Computed values

Compound	Functional	Remark	Result
B50N50 glass (at.%, ρ = 2.370 g/cm³)	r2SCAN+rVV10	a learned potential made the glass	Young's modulus 224 GPa; mean coordination 3.08; mean bond length 1.464 Å; formation energy -0.992 eV/atom; pressure 0.67 GPa
Si63H37 glass (ρ = 2.067 g/cm³)	r2SCAN+rVV10	a learned potential made the glass	Young's modulus 74.6 GPa; mean coordination 3.99; mean bond length 2.327 Å; formation energy 0.197 eV/atom; pressure 3.8 GPa
C50B18N17H15 glass (ρ = 2.270 g/cm³)	r2SCAN+rVV10	a learned potential made the glass	Young's modulus 236 GPa; mean coordination 3.21; mean bond length 1.471 Å; formation energy 0.0114 eV/atom; pressure 4.5 GPa
N47Si27B15H11 glass (ρ = 1.827 g/cm³)	r2SCAN+rVV10	a learned potential made the glass	Young's modulus 103 GPa; mean bond length 1.674 Å; formation energy -0.854 eV/atom; pressure -4.2 GPa
Si5C90N5 glass (at.%, ρ = 3.523 g/cm³)	r2SCAN+rVV10	a learned potential made the glass	Young's modulus 857 GPa; mean coordination 3.97; mean bond length 1.570 Å; formation energy 0.588 eV/atom; pressure 23 GPa
Si40C35H25 glass (ρ = 2.085 g/cm³)	r2SCAN+rVV10	a learned potential made the glass	Young's modulus 130 GPa; mean bond length 1.927 Å; formation energy 0.117 eV/atom; pressure -6.2 GPa
Si5B60C35 glass (at.%, ρ = 2.369 g/cm³)	r2SCAN+rVV10	a learned potential made the glass	Young's modulus 289 GPa; mean bond length 1.699 Å; formation energy 0.264 eV/atom; pressure -3.9 GPa
Si43N50O7 glass (at.%, ρ = 3.077 g/cm³)	r2SCAN+rVV10	a learned potential made the glass	Young's modulus 268 GPa; mean bond length 1.751 Å; formation energy -1.25 eV/atom; pressure -2.5 GPa
amorphous Si43C40O9H8 at 2.671 g/cm³	r2SCAN+rVV10	a learned potential made the glass	Young's modulus 237 GPa; mean bond length 1.888 Å; formation energy -0.279 eV/atom; pressure -7.1 GPa
B36C64 glass (at.%, ρ = 2.359 g/cm³)	r2SCAN+rVV10	a learned potential made the glass	Young's modulus 295 GPa; mean coordination 3.58; mean bond length 1.564 Å; formation energy 0.437 eV/atom; pressure -0.78 GPa
Si31C39N30 glass (at.%, ρ = 3.157 g/cm³)	r2SCAN+rVV10	a learned potential made the glass	Young's modulus 329 GPa; mean coordination 3.52; mean bond length 1.690 Å; formation energy -0.236 eV/atom; pressure 9.4 GPa
amorphous C90H10 at 3.112 g/cm³	r2SCAN+rVV10	a learned potential made the glass	Young's modulus 738 GPa; mean coordination 3.75; mean bond length 1.515 Å; formation energy 0.508 eV/atom; pressure 18 GPa
H50C35Si15 glass (ρ = 1.864 g/cm³)	r2SCAN+rVV10	a learned potential made the glass	Young's modulus 86.7 GPa; mean bond length 1.815 Å; formation energy -0.0451 eV/atom; pressure 3.2 GPa
Si5C95 glass (at.%, ρ = 3.317 g/cm³)	r2SCAN+rVV10	a learned potential made the glass	Young's modulus 782 GPa; mean coordination 3.91; mean bond length 1.579 Å; formation energy 0.568 eV/atom; pressure 9.1 GPa
Si23C46N31 glass (at.%, ρ = 2.787 g/cm³)	r2SCAN+rVV10	a learned potential made the glass	Young's modulus 271 GPa; mean coordination 3.29; mean bond length 1.621 Å; formation energy -0.195 eV/atom; pressure 1.6 GPa
Si5B20C59N16 glass (at.%, ρ = 2.551 g/cm³)	r2SCAN+rVV10	a learned potential made the glass	Young's modulus 308 GPa; mean coordination 3.29; mean bond length 1.534 Å; formation energy 0.123 eV/atom; pressure 2.2 GPa